First-principles data

| Crystal | Space group | Theory | Average volume per atom [A^3/atom] |
|---|---|---|---|
| BaNaB6Se | C222_1, orthorhombic | r²SCAN | 14.8 |
| Al7GaLa7PbO24 | P1, triclinic | r2SCANh | 10.9 |